Compound	Space group	System	Method	Remark	Result
strontium lead sulfide (SrPbS<sub>2</sub>)	R-3m, No. 166	-	DFT-HSE06	-	theoretical E<sub>g</sub> (direct) 2.478 eV
Ni-Rh-Al compound NiRhAl<sub>2</sub>	R3m, No. 160	using the NiAgAl<sub>2</sub> cell parameters	DFT-PBEsol	-	theoretical energy band gap 0.00 eV
Ta-Fe-Pd compound TaFe<sub>4</sub>Pd	F-43m, No. 216	-	vdW-DF-cx	-	mean density of states in a window of roughly ±0.2 eV centred on E<sub>F</sub> 1.068 states/eV per atom; DOS spin polarization near E<sub>F</sub> -39.21 %; largest single-site spin moment (m<sub>max</sub>) 1.898 Bohr magnetons
barium iridium antimonide (BaIr<sub>2</sub>Sb<sub>2</sub>)	I4/mmm, No. 139	-	PET-OMat-S (machine-learned potential)	-	average volume per atom 25.7 Å³ per atom
InHg<sub>2</sub>AgTe<sub>2</sub>Se<sub>2</sub>	Fmm2, No. 42	-	DFT-r2SCAN	-	largest normal-mode wavenumber at the simulation cell's Brillouin-zone center 189.3 cm⁻¹; AgHg<sub>2</sub>InSe<sub>4</sub>–AgHg<sub>2</sub>InTe<sub>4</sub> mixing energy (I-42m endmembers as reference) 11.73 meV/atom
tungsten molybdenum chromium carbide (WMoCrC<sub>3</sub>)	P-6, No. 174	-	HISS	-	mean density of states in a window of roughly ±0.2 eV centred on E<sub>F</sub> 0.135 states/eV per atom
Pd-Ni compound PdNi<sub>5</sub>	Cmmm, No. 65	-	PBEsol+DMFT	-	largest persistent d-electron local moment in the paramagnet 0.436 Bohr magnetons; largest equal-time local magnetic moment of any d shell 1.045 Bohr magnetons; quasiparticle mass enhancement 1/Z 2.527
Sc-Zn-In compound Sc<sub>2</sub>ZnIn	Fm-3m, No. 225	using the Sc<sub>2</sub>ZnAl cell parameters	DFT-PBEsol	-	mean density of states in a window of roughly ±0.2 eV centred on E<sub>F</sub> 0.778 states/eV per atom; avg. Fermi velocity v<sub>F</sub> 2.543 10⁵ m/s; direction-averaged ω<sub>p</sub> 2.950 eV; directionally averaged resistivity–mean free path product 17.41 10⁻¹⁶ Ω m²
barium magnesium sulfide (Ba<sub>2</sub>MgS<sub>3</sub>)	Immm, No. 71	-	MACE-MPA-0 (machine-learned potential)	-	formation enthalpy -1.70 eV atom⁻¹
TiNb<sub>3</sub>C<sub>2</sub>Ge<sub>2</sub>	P3m1, No. 156	-	r2SCAN+SOC	-	theoretical energy band gap 0.00 eV
Ca-Ga-Zn compound Ca<sub>2</sub>Ga<sub>3</sub>Zn	Cm, No. 8	-	BLYP	doubtful: it includes the strain energy of another functional's geometry	formation enthalpy -0.47 eV atom⁻¹
cesium rubidium lithium sulfide (CsRbLi<sub>2</sub>S<sub>2</sub>)	P4mm, No. 99	-	DFT-PBEsol	-	lowest zone-center optical phonon frequency (negative if imaginary) 66.21 cm⁻¹; mean high-frequency relative permittivity 4.118; mean long-wavelength refractive index 2.029; n<sub>e</sub> − n<sub>o</sub> -0.047
Ti-Mo compound Ti<sub>3</sub>Mo<sub>5</sub>	P4mm, No. 99	-	DFT (LDA)	-	theoretical energy band gap 0.00 eV
Hf-Zr-Au-Zn compound HfZrAuZn	P4mm, No. 99	-	r2SCAN+SOC	-	theoretical energy band gap 0.00 eV
ordered Ga<sub>0.2</sub>Al<sub>0.8</sub>As	Cm, No. 8	-	DFT-r2SCAN	doubtful	conduction-band effective mass 0.33 m_0
Rb<sub>3</sub>SeO<sub>4</sub>H	P-43m, No. 215	-	DFT (LDA)	-	lowest zone-center optical phonon frequency (negative if imaginary) 37.76 cm⁻¹; mean high-frequency relative permittivity 2.765; mean long-wavelength refractive index 1.663; n<sub>e</sub> − n<sub>o</sub> 0.000
tin oxide (Sn<sub>2</sub>O<sub>3</sub>)	R-3, No. 148	-	DFT (LDA)	doubtful: it relaxed to a cell whose proportions differ from the given one's by over 8%	lowest zone-center optical phonon frequency (negative if imaginary) 110.3 cm⁻¹
Hf-Zr-Ru compound HfZr<sub>2</sub>Ru<sub>3</sub>	P4/mmm, No. 123	-	DFT-HSE06	-	bulk elastic modulus 203 GPa
WHfSi<sub>2</sub>C<sub>4</sub>	P3m1, No. 156	-	DFT-HSE06	-	formation enthalpy 0.12 eV atom⁻¹
AlAs$_{4}$GaIn$_{4}$P$_{2}$	P1, triclinic	-	MACE-MPA-0 (machine-learned potential)	-	formation enthalpy -0.30 eV atom⁻¹
AlGa<sub>4</sub>BN<sub>6</sub>	R3, No. 146	under an applied pressure of 4 GPa	DFT-PBEsol	-	theoretical energy band gap 2.80 eV
ZrTiSn2S2Se6	Cm	-	r2SCAN+D3(BJ)	-	formation enthalpy -0.99 eV atom⁻¹
CdAgNaSiO<sub>4</sub>	I-4, No. 82	-	DFT-PBEsol	-	conduction-band effective mass 0.37 m_0
Pb3Mg2Se2Te3	Imm2	-	DFT-r2SCAN	-	mass density 6.811 g/cc; avg. NN distance r<sub>NN</sub> 2.965 angstrom; length of lattice vector a 4.303 angstrom; cell length b 6.278 angstrom; c lattice constant 21.85 angstrom; average of the 6 shortest interatomic distances from the Mg site 3.018 angstrom
Mn-Os-Al compound MnOsAl	P4/nmm, No. 129	-	HSE12	-	lowest zone-center optical phonon frequency (negative if imaginary) -386.4 cm⁻¹
delta-Ni<sub>2</sub>Al<sub>3</sub>	P-3m1, No. 164	-1% [11-20] uniaxial strain	DFT-HSE06	-	average volume per atom 13.4 Å³ per atom
gold aluminum sulfide (AuAlS<sub>2</sub>)	I4/mcm, No. 140	-	DFT-PBEsol	-	formation enthalpy -0.54 eV atom⁻¹
Ir-Ru compound IrRu<sub>7</sub>	Fm-3m, No. 225	-	PET-MAD-S 1.6 (machine-learned potential)	-	polycrystalline P-wave velocity 5.899 km s⁻¹; aggregate shear-wave velocity V<sub>S</sub> 3.434 km s⁻¹; Debye temperature from elastic wave velocities 474.3 K
Ag4Ti2SeSTe4	Cm	-	DFT-PBEsol	-	bulk elastic modulus 34 GPa
HfMnCu3Zn	R3m	-	DFT-HSE06	not the ground state	theoretical energy band gap 0.00 eV
zinc cadmium mercury oxide (Zn<sub>2</sub>CdHg<sub>3</sub>O<sub>6</sub>)	P1, No. 1	-	DFT-r2SCAN	-	average volume per atom 15.1 Å³ per atom
Nb-Co-Pd compound NbCoPd	Imm2, No. 44	-	r2SCAN+rVV10	-	average volume per atom 14.2 Å³ per atom